Simulation summary

Compound; System; Theory; Remark; Mean In 3d core-level binding-energy shift over 26 In sites (relative to the In mean in the defect-free film) [eV]; ΔEB(In 3d) relative to the In average in the defect-free film (minimum of 26 In sites) [eV]; ΔBE(In 3d) relative to the In mean in the defect-free film (max of 26 In sites) [eV]; Mean In 3d core-level binding-energy shift over the 10 sites bonded to 3 O (relative to the In mean in the defect-free film) [eV]; Mean In 3d core-level binding-energy shift over the 11 sites bonded to 4 O (relative to the In mean in the defect-free film) [eV]; Mean Zn 2p core-level binding-energy shift over 10 Zn sites (relative to the Zn mean in the defect-free film) [eV]
amorphous InGaZnO₄ with a low mass density of 5.53 g cm⁻³; "metal with a share of the trapped electrons at an O vacancy holding one H (charge -1; with two electrons trapped on metals)"; HSE06 ΔSCF on r2SCAN geometries; "not checked against measurements; a learned potential made the glass; without the cell's charged background, about 0.2 eV higher per unit of positive charge; some sites may ionize in a larger cell; some sites aren't minima in HSE06; some sites include a lasting rearrangement of the glass; most sites are probably less stable than at charge +1"; -0.45; -1.35; 0.07; -0.41; -0.50; 0.01